We ran r2SCAN on Ti2GeSi3 (space group Pmmn) (at 300 K) and found that its median free path of the heat carriers is 26 nm, its median speed of heat-carrying phonons is 3.3 km/s and its median τ of heat-carrying phonons is 8.3 ps.
When SrLaAgSe2S (space group Cmcm) is calculated with r2SCAN + SOC, the intrinsic S at 900 K is -324 uV/K.
We ran r2SCAN + SOC on RhAs2 (space group P21/c) (remark: The undoped crystal's own electrons and holes change the coefficient by 10 μV/K or more up to 10¹⁹ per cm³ at 600 K and up to 10²⁰ at 900 K, and the second set's often at heavier doping and lower temperature too. Those values hang on the gap, and on giving electrons and holes the same relaxation time. r2SCAN usually makes a gap too narrow. HSE06 gives these bands a gap of 0.68 eV) and found that its undoped conductivity σ divided by scattering time τ at 300 K is 0.00098 ×10¹⁸ per Ω m s, its undoped conductivity σ divided by scattering time τ at 600 K is 0.20 ×10¹⁸ per Ω m s and its undoped conductivity σ divided by scattering time τ at 900 K is 1.7 ×10¹⁸ per Ω m s.
We ran r2SCAN + SOC on Ag2As3 (space group C2/m) (remark: The undoped crystal's own electrons and holes change the coefficient by 10 μV/K or more up to 10¹⁹ per cm³ at 600 K and up to 10²⁰ at 900 K, and the second set's often at heavier doping and lower temperature too. Those values, of which some even have their sign reversed, hang on the gap, and on giving electrons and holes the same relaxation time. r2SCAN usually makes a gap too narrow. HSE06 gives these bands a gap of 0.75 eV) and found that its Seebeck coefficient at zero doping and 300 K with 1/τ(E) ∝ DOS(E) is -680 uV/K, its Seebeck coefficient at zero doping and 600 K with 1/τ(E) ∝ DOS(E) is -370 uV/K and its Seebeck coefficient at zero doping and 900 K with 1/τ(E) ∝ DOS(E) is -260 uV/K.
We ran r2SCAN on TiNb4Mn5 (space group P4/mmm) and found that its phonon energy ħω below which 50% of the resistivity ρ(77 K) arises is 19 meV.
When Ba3LaRhO6 (space group R-3c) is calculated with r2SCAN, the formation energy is -2.7 eV atom⁻¹.
When Cs2LiScCl6 (space group R-3m) is calculated with r2SCAN+rVV10, the largest phonon frequency in the Brillouin zone is 366 1/cm, the ωLO,max at Γ is 366 1/cm, the average phonon frequency ⟨ω⟩ is 150 1/cm, the Debye characteristic temperature from the first moment of the phonon spectrum is 287 K, the largest phonon DOS gap is 10 1/cm and the vibrational energy at 0 K is 27.9 meV per atom.
We ran r2SCAN + SOC on Mg2Pt3O8 (space group C2/m) and found that its Seebeck coefficient at zero doping and 900 K with 1/τ(E) ∝ DOS(E) is -260 uV/K.
We ran r2SCAN+U on Mg2MoO4 (space group P4_122) and found that its mean vibrational wavenumber of the Mg sublattice is 337 1/cm, its mean vibrational wavenumber of the Mo sublattice is 237 1/cm and its mean vibrational wavenumber of the O sublattice is 455 1/cm.
We ran r2SCAN+rVV10 on K3Bi3HfSe8 (space group R-3m) and found that its mean vibrational wavenumber of the K sublattice is 116 1/cm, its mean vibrational wavenumber of the Bi sublattice is 76 1/cm, its mean vibrational wavenumber of the Hf sublattice is 96 1/cm and its mean vibrational wavenumber of the Se sublattice is 128 1/cm.
When holes in SrZrN2 (space group R-3m) is calculated with r2SCAN + SOC (remark: The undoped crystal's own electrons and holes change the coefficient by 10 μV/K or more up to 10¹⁸ per cm³ at 600 K and up to 10¹⁹ at 900 K, and the second set's often at heavier doping and lower temperature too. Those values, of which some even have their sign reversed, hang on the gap, and on giving electrons and holes the same relaxation time. r2SCAN usually makes a gap too narrow. HSE06 gives these bands a gap of 1.15 eV), the 900 K Seebeck coefficient when doped to 1e+18 carriers per cubic centimeter is -95 uV/K, the 900 K Seebeck coefficient when doped to 1e+19 carriers per cubic centimeter is 366 uV/K, the 900 K Seebeck coefficient when doped to 1e+20 carriers per cubic centimeter is 289 uV/K and the 900 K Seebeck coefficient when doped to 1e+21 carriers per cubic centimeter is 159 uV/K.
When BaMn2AsP (space group I4mm) is calculated with r2SCAN, the rms atomic displacement of barium per Cartesian direction at 0 K is 0.043 Å, the rms atomic displacement of manganese per Cartesian direction at 0 K is 0.046 Å, the rms atomic displacement of arsenic per Cartesian direction at 0 K is 0.042 Å and the rms atomic displacement of phosphorus per Cartesian direction at 0 K is 0.051 Å.
When AgInSnS4 (space group Imma) is calculated with r2SCAN + SOC (remark: The undoped crystal's own electrons and holes change the coefficient by 10 μV/K or more up to 10¹⁹ per cm³ at 900 K, and the second set's often at heavier doping and lower temperature too. Those values hang on the gap, and on giving electrons and holes the same relaxation time. r2SCAN usually makes a gap too narrow. HSE06 gives these bands a gap of 1.45 eV), the σaa/τ at zero doping and T = 600 K is 0.0013 ×10¹⁸ per Ω m s, the σaa/τ at zero doping and T = 900 K is 0.045 ×10¹⁸ per Ω m s, the conductivity-to-relaxation-time ratio (undoped, b direction, 600 K) is 0.0014 ×10¹⁸ per Ω m s, the conductivity-to-relaxation-time ratio (undoped, b direction, 900 K) is 0.049 ×10¹⁸ per Ω m s, the undoped conductivity σ along lattice vector c divided by scattering time τ at 600 K is 0.0012 ×10¹⁸ per Ω m s and the undoped conductivity σ along lattice vector c divided by scattering time τ at 900 K is 0.043 ×10¹⁸ per Ω m s.
When Cu2CdSiSe4 (space group Pmn21) is calculated with HSE06 + SOC, the thermoelectric power of the undoped crystal parallel to the a axis at 900 K is -549 uV/K, the Seebeck tensor component Sbb at 900 K without doping is -700 uV/K and the c-axis Seebeck coefficient αc (undoped, T = 900 K) is -701 uV/K.
We ran r2SCAN on Mg2CdSe3 (space group Cc) and found that its nb is 2.194, its RI for light linearly polarised in the direction θ = 83° (from z), φ = 180° (from x) is 2.196 and its RI for light linearly polarised in the direction θ = 7° (from z), φ = 0° (from x) is 2.200.
When hole transport in Cd4OF6 (space group P4_2/nmc) is calculated with r2SCAN + SOC (remark: The holes are so heavy that they may hop rather than move in bands, which the calculation assumes), the 300 K Seebeck coefficient when doped to 1e+18 carriers per cubic centimeter is 787 uV/K, the 300 K Seebeck coefficient when doped to 1e+19 carriers per cubic centimeter is 589 uV/K, the 300 K Seebeck coefficient when doped to 1e+20 carriers per cubic centimeter is 390 uV/K and the 300 K Seebeck coefficient when doped to 1e+21 carriers per cubic centimeter is 194 uV/K.